First-principles data

HgSe (P3221), +1.6% uniaxial deformation along [1-100] | TASK | orientationally averaged effective hole mass (harmonic average): 1.306 mₑ [lab value: unstrained HgSe (zinc blende, F-43m): hole mass = 0.78 m_e]
tetragonal ZrO2 | hybrid DFT (HSE06) (remark: doubtful) | orientationally averaged effective hole mass (harmonic average): 1.220 mₑ
Ne (Fm-3m) | rVV10 (remark: doubtful: two programs disagree under rVV10) | orientationally averaged effective hole mass (harmonic average): 5.580 mₑ
Ac2SiI2 (P-3m1), (0001) plane strained biaxially by +2%, remaining dimensions unchanged | rev-vdW-DF2 | orientationally averaged effective hole mass (harmonic average): 0.499 mₑ | strain energy Es: 6.662 meV per atom | average of the two in-plane principal stresses (tension taken as positive): 1.268 GPa
γ-InSe (R3m), -2% uniaxial deformation along [1-100] | rev-vdW-DF2 (remark: doubtful: the gap is so narrow that the bands may be inverted) | orientationally averaged effective hole mass (harmonic average): 0.089 mₑ [lab value: unstrained InSe (γ, R3m): hole mass = 0.73 m_e (in the basal plane, photoluminescence)]
C3NH5I, nanosheet, lattice parameters set to C3NH5Br values | r²SCAN+D3(BJ) | orientationally averaged effective hole mass (harmonic average): 1.949 mₑ
AsOF (Cc), (100) plane strained biaxially by +3%, remaining dimensions unchanged | PBEsol+D3(BJ) | orientationally averaged effective hole mass (harmonic average): 1.683 mₑ
Rb2CaMgSb2 (P-4m2) | mBJ (remark: doubtful) | orientationally averaged effective hole mass (harmonic average): 1.076 mₑ
Rb2ZnSnTe4 (I-42m), -1% uniaxial strain along [001] | DFT (r2SCAN) | orientationally averaged effective hole mass (harmonic average): 0.703 mₑ | strain energy Es: 0.584 meV per atom | longitudinal stress in uniaxial tension (+) or compression (−): -0.496 GPa
SbS2 (C2/m) | GLLB-SC | orientationally averaged effective hole mass (harmonic average): 0.382 mₑ
C3H9BrSn (P21/m) | vdW-DF-cx (remark: doubtful) | orientationally averaged effective hole mass (harmonic average): 3.008 mₑ
C10H8N2 (P21/c) | rVV10 (remark: doubtful) | orientationally averaged effective hole mass (harmonic average): 3.937 mₑ